Calculated properties

* AgCu2Al2In2 in Amm2, #38: DFT-r2SCAN calculated band gap 0.00 eV
* ScTe4 in P4/mcc: DFT-PBEsol DOS within ~0.2 eV of E_F 0.332 states/eV per atom